[r²SCAN+U] Mg2NiO3 [P-3m1] (remark: the magnetic order is undecided): maximum magnetic moment on an individual atom = 1.69 μ_B, net magnetization = 0.42 T, FM stabilisation energy against the most favourable competing order = 0.0 meV per magnetic atom
[r²SCAN] CdMn5Al4As4Se6 [R3m]: maximum magnetic moment on an individual atom = 4.22 μ_B, net magnetization = 0.00 T, FM stabilisation energy against the most favourable competing order = -127 meV per magnetic atom
[HSE] MgBeMn2Ga4Mo3O16 [P6_3mc]: maximum magnetic moment on an individual atom = 4.24 μ_B, net magnetization = 0.00 T, FM stabilisation energy against the most favourable competing order = -21 meV per magnetic atom
[r²SCAN] Fe2CoNi [Pmmm]: maximum magnetic moment on an individual atom = 3.10 μ_B, net magnetization = 2.21 T, spin polarization ratio at the Fermi energy (absolute value) = 69 %, FM stabilisation energy against the most favourable competing order = 47 meV per magnetic atom
[r²SCAN+U] ZnMnMo3O8 [P63mc]: maximum magnetic moment on an individual atom = 3.99 μ_B, net magnetization = 0.00 T, FM stabilisation energy against the most favourable competing order = -5 meV per magnetic atom
[r²SCAN+U] Rb2NiF5 [P4/mmm]: maximum magnetic moment on an individual atom = 0.91 μ_B, net magnetization = 0.00 T, FM stabilisation energy against the most favourable competing order = -73 meV per magnetic atom
[r²SCAN] GdFeNi2Cu2 [Cmmm]: maximum magnetic moment on an individual atom = 7.14 μ_B, net magnetization = 0.54 T, spin polarization ratio at the Fermi energy (absolute value) = 53 %, FM stabilisation energy against the most favourable competing order = -65 meV per magnetic atom
[r²SCAN+rVV10] Ni4B9N9Br8 [P3m1] (remark: the magnetic order is undecided): maximum magnetic moment on an individual atom = 1.55 μ_B, net magnetization = 0.20 T, FM stabilisation energy against the most favourable competing order = 0.0 meV per magnetic atom